When the reaction Si-N + H2O → Si-OH + H-N of one molecule with one Si-N bond in vitreous Si2N2O (at the TS geometry, for one 1.75 Å bond chosen as representative, with 4 N around the Si under attack and 3 Si around the leaving N, at 109° and 121° to the bond) is calculated with r²SCAN+rVV10 (remark: a learned potential made the glass; the attacked bond doesn't fully break), the imaginary frequency ωi of the unstable mode in an otherwise rigid glass is 1130 cm^-1, the internuclear distance r between the attacked silicon and the leaving nitrogen is 1.94 Å, the r(Si_attacked–O_molecule) is 1.82 Å, the internuclear distance r from the transferred H to the O of the attacking molecule is 1.22 Å and the internuclear distance r from the migrating H to the leaving-group N is 1.30 Å.

When the reaction Si-CH3 + H2 → Si-H + CH4 of one molecule with one Si-CH3 bond in amorphous SiCN:H with a hydrogen content of 39 at.% (simulation cell Si36N22C28H54) (at one 1.85 Å bond picked for a low product, with the attacked Si bonded to 2 N and 2 C, and the leaving C to 3 H and 1 Si at angles of 108°, 110° and 114° to the bond, at the transition state) is calculated with r²SCAN+rVV10 (remark: the glass is a bond-switching model; other bonds change too), the imaginary frequency ωi of the unstable mode in an otherwise rigid glass is 1190 cm^-1, the internuclear distance r between the attacked silicon and the leaving carbon is 2.18 Å, the Si–H attack distance (target atom to the attacking atom of the molecule) is 1.69 Å, the r(attacking H···transferred H) is 1.08 Å and the internuclear distance r from the migrating H to the leaving-group C is 1.37 Å.

When the reaction Si-OH + H2 → Si-H + H2O of one molecule with one Si-OH bond in amorphous SiO2 containing one OH for every six silicon atoms (simulated as Si36O75H6) (at one 1.61 Å bond picked as typical, with the attacked Si bonded to 4 O, and the leaving O to 1 H and 1 Si at an angle of 127° to the bond, at the transition state) is calculated with r²SCAN+rVV10 (remark: the glass is a bond-switching model), the imaginary frequency ωi of the unstable mode in an otherwise rigid glass is 1013 cm^-1, the internuclear distance r between the attacked silicon and the leaving oxygen is 1.78 Å, the Si–H attack distance (target atom to the attacking atom of the molecule) is 1.71 Å, the r(attacking H···transferred H) is 1.19 Å and the internuclear distance r from the migrating H to the leaving-group O is 1.10 Å.

We ran r²SCAN+rVV10 on the reaction P=O + HF → P(F)-OH of one molecule with one P=O bond in phosphorus-doped oxide (PSG) with 1 P per 8 Si (Si32P4O74 cell) (at one 1.46 Å bond picked as typical, with the attacked P bonded to 4 O, and the double bond's O to 1 P, at the transition state) (remark: the glass is a bond-switching model) and found that its imaginary frequency ωi of the unstable mode in an otherwise rigid glass is 309 cm^-1, its distance from the attacked P to the double bond's O is 1.55 Å, its r(P_attacked–F_molecule) is 2.22 Å, its internuclear distance r from the transferred H to the F of the attacking molecule is 1.45 Å and its distance from the double bond's O to the transferred H is 1.04 Å.

We ran r²SCAN+rVV10 on the reaction Si-O + H2O → Si-OH + H-O of one molecule with one Si-O bond in F-doped silicon oxide (SiOF) with 7 at.% F (amorphous Si36F8O68 model) (one 1.62 Å bond taken as typical, in a 150° Si–O–Si linkage with 4 O on the attacked Si and 2 Si on the leaving-group O, on reaching the transition state) (remark: the glass is a bond-switching model) and found that its imaginary frequency ωi of the unstable mode in an otherwise rigid glass is 337 cm^-1, its internuclear distance r between the attacked silicon and the leaving oxygen is 1.95 Å, its r(Si_attacked–O_molecule) is 1.79 Å, its internuclear distance r from the transferred H to the O of the attacking molecule is 1.35 Å and its internuclear distance r from the migrating H to the leaving-group O is 1.09 Å.

We ran r²SCAN+rVV10 on the reaction Si-Si + HF → Si-F + H-Si of one molecule with one Si-Si bond in amorphous SiOₓ with x = 1.5 (modelled as Si44O66) (at one 2.33 Å bond picked as typical, with the attacked Si bonded to 1 O and 3 Si, and the leaving Si to 3 O and 1 Si at angles of 105°, 110° and 115° to the bond, at the transition state) (remark: the glass is a bond-switching model; other bonds change too) and found that its imaginary frequency ωi of the unstable mode in an otherwise rigid glass is 927 cm^-1, its internuclear distance r(Si–Si), attacked atom to leaving atom is 2.62 Å, its r(Si_attacked–F_molecule) is 2.32 Å, its internuclear distance r from the transferred H to the F of the attacking molecule is 1.29 Å and its internuclear distance r from the migrating H to the leaving-group Si is 1.74 Å.

We ran r²SCAN+rVV10 on the reaction Si-N + H2O → Si-OH + H-N of one molecule with one Si-N bond in a-SiN:H with 20 at.% H (Si44N62H26 model) (at the TS geometry, for one 1.8 Å bond chosen as representative, with 4 N around the Si under attack and 3 Si around the leaving N, at 113° and 140° to the bond) (remark: the glass is a bond-switching model; the attacked bond doesn't fully break) and found that its imaginary frequency ωi of the unstable mode in an otherwise rigid glass is 1041 cm^-1, its internuclear distance r between the attacked silicon and the leaving nitrogen is 1.97 Å, its r(Si_attacked–O_molecule) is 1.97 Å, its internuclear distance r from the transferred H to the O of the attacking molecule is 1.23 Å and its internuclear distance r from the migrating H to the leaving-group N is 1.26 Å.

When the reaction Si-N + NH3 → Si-NH2 + H-N of one molecule with one Si-N bond in vitreous Si3N4 (at the TS geometry, for one 1.84 Å bond chosen as representative, with 4 N around the Si under attack and 3 Si around the leaving N, at 102° and 118° to the bond) is calculated with r²SCAN+rVV10 (remark: a learned potential made the glass; other bonds change too; the highest of 2 saddles; a higher saddle may lie on the way), the imaginary frequency ωi of the unstable mode in an otherwise rigid glass is 787 cm^-1, the internuclear distance r between the attacked silicon and the leaving nitrogen is 3.19 Å, the r(Si_attacked–N_molecule) is 1.72 Å, the internuclear distance r from the transferred H to the N of the attacking molecule is 1.42 Å and the internuclear distance r from the migrating H to the leaving-group N is 1.15 Å.

We ran r²SCAN+rVV10 on the reaction Si-C + NH3 → Si-NH2 + H-C of one molecule with one Si-C bond in hydrogenated amorphous SiC with 42 atomic percent hydrogen (simulated as Si40C44H60) (at one 1.91 Å bond picked as typical, with the attacked Si bonded to 4 C, and the leaving C to 1 H and 3 Si at angles of 107°, 111° and 115° to the bond, at the transition state) (remark: the glass is a bond-switching model) and found that its imaginary frequency ωi of the unstable mode in an otherwise rigid glass is 1226 cm^-1, its internuclear distance r between the attacked silicon and the leaving carbon is 2.62 Å, its r(Si_attacked–N_molecule) is 1.85 Å, its internuclear distance r from the transferred H to the N of the attacking molecule is 1.22 Å and its internuclear distance r from the migrating H to the leaving-group C is 1.39 Å.

We ran r²SCAN+rVV10 on the reaction Si-O + H2O → Si-OH + H-O of one molecule with one Si-O bond in normal-density amorphous SiO2 generated by bond switching (at one 1.64 Å bond picked for a low product, with the attacked Si bonded to 4 O, and the leaving O to 2 Si at an angle of 143° to the bond, at the transition state) (remark: the glass is a bond-switching model) and found that its imaginary frequency ωi of the unstable mode in an otherwise rigid glass is 708 cm^-1, its internuclear distance r between the attacked silicon and the leaving oxygen is 2.09 Å, its r(Si_attacked–O_molecule) is 1.81 Å, its internuclear distance r from the transferred H to the O of the attacking molecule is 1.20 Å and its internuclear distance r from the migrating H to the leaving-group O is 1.21 Å.

When the reaction Si-CH3 + H2O → Si-OH + CH4 of one molecule with one Si-CH3 bond in organosilicate glass (SiCOH) with two methyl groups to three Si (modelled as Si27C18O45H54) (at one 1.84 Å bond picked for a low product, with the attacked Si bonded to 3 O and 1 C, and the leaving C to 3 H and 1 Si at angles of 107°, 112° and 113° to the bond, at the transition state) is calculated with r²SCAN+rVV10 (remark: the glass is a bond-switching model), the imaginary frequency ωi of the unstable mode in an otherwise rigid glass is 970 cm^-1, the internuclear distance r between the attacked silicon and the leaving carbon is 2.13 Å, the r(Si_attacked–O_molecule) is 1.89 Å, the internuclear distance r from the transferred H to the O of the attacking molecule is 1.30 Å and the internuclear distance r from the migrating H to the leaving-group C is 1.30 Å.

We ran r²SCAN+rVV10 on the reaction Si-O + H2O → Si-OH + H-O of one molecule with one Si-O bond in OSG network (SiCOH) of composition Si30C10O55H30 with a third as many CH3 groups as silicon atoms (one 1.6 Å bond taken as typical, in a 145° Si–O–Si linkage with 4 O on the attacked Si and 2 Si on the leaving-group O, on reaching the transition state) (remark: the glass is a bond-switching model) and found that its imaginary frequency ωi of the unstable mode in an otherwise rigid glass is 759 cm^-1, its internuclear distance r between the attacked silicon and the leaving oxygen is 1.91 Å, its r(Si_attacked–O_molecule) is 1.75 Å, its internuclear distance r from the transferred H to the O of the attacking molecule is 1.25 Å and its internuclear distance r from the migrating H to the leaving-group O is 1.17 Å.

When the reaction Ta-O + HF → Ta-F + H-O of one molecule with one Ta-O bond in vitreous Ta2O5 (one 1.84 Å bond taken as typical, in a 145° Ta–O–Ta linkage with 6 O on the attacked Ta and 2 Ta on the leaving-group O, on reaching the transition state) is calculated with r²SCAN+rVV10 (remark: a learned potential made the glass; other bonds change too; the attacked bond doesn't fully break; a higher saddle may lie on the way), the imaginary frequency ωi of the unstable mode in an otherwise rigid glass is 242 cm^-1, the internuclear distance r between the attacked tantalum and the leaving oxygen is 1.99 Å, the r(Ta_attacked–F_molecule) is 2.22 Å, the internuclear distance r from the transferred H to the F of the attacking molecule is 1.24 Å and the internuclear distance r from the migrating H to the leaving-group O is 1.11 Å.

We ran r²SCAN+rVV10 on the reaction Ti-O + H2O → Ti-OH + H-O of one molecule with one Ti-O bond in vitreous SrTiO3 (at one 1.76 Å bond picked for a low transition state, with the attacked Ti bonded to 5 O, and the leaving O to 1 Ti and 2 Sr at angles of 96° and 141° to the bond, at the transition state) (remark: a learned potential made the glass; other bonds change too; the attacked bond doesn't fully break) and found that its imaginary frequency ωi of the unstable mode in an otherwise rigid glass is 620 cm^-1, its internuclear distance r between the attacked titanium and the leaving oxygen is 1.84 Å, its r(Ti_attacked–O_molecule) is 2.83 Å, its internuclear distance r from the transferred H to the O of the attacking molecule is 1.24 Å and its internuclear distance r from the migrating H to the leaving-group O is 1.20 Å.

When the reaction Si-O + H2O → Si-OH + H-O of one molecule with one Si-O bond in borosilicate glass with a 4:15 molar ratio of boron to silicon (model composition Si30B8O72) (one 1.63 Å bond taken as typical, in a 124° Si–O–Si linkage with 4 O on the attacked Si and 2 Si on the leaving-group O, on reaching the transition state) is calculated with r²SCAN+rVV10 (remark: the glass is a bond-switching model; a higher saddle may lie on the way), the imaginary frequency ωi of the unstable mode in an otherwise rigid glass is 350 cm^-1, the internuclear distance r between the attacked silicon and the leaving oxygen is 1.84 Å, the r(Si_attacked–O_molecule) is 1.80 Å, the internuclear distance r from the transferred H to the O of the attacking molecule is 1.44 Å and the internuclear distance r from the migrating H to the leaving-group O is 1.07 Å.

When the reaction Si-O + NH3 → Si-NH2 + H-O of one molecule with one Si-O bond in borophosphosilicate glass with a 3:2:14 molar ratio of boron to phosphorus to silicon (model composition Si28B6P4O75) (at one 1.66 Å bond picked for a low transition state, with the attacked Si bonded to 4 O, and the leaving O to 1 P and 1 Si at an angle of 123° to the bond, at the transition state) is calculated with r²SCAN+rVV10 (remark: the glass is a bond-switching model; other bonds change too), the imaginary frequency ωi of the unstable mode in an otherwise rigid glass is 526 cm^-1, the internuclear distance r between the attacked silicon and the leaving oxygen is 3.24 Å, the r(Si_attacked–N_molecule) is 1.69 Å, the internuclear distance r from the transferred H to the N of the attacking molecule is 2.16 Å and the internuclear distance r from the migrating H to the leaving-group O is 0.98 Å.